Simulation summary

When CsH2I (Pmmn) ((001) in-plane biaxial strain of +1.6%) is calculated with GW (G0W0 from LDA), the computed band gap is 6.50 eV.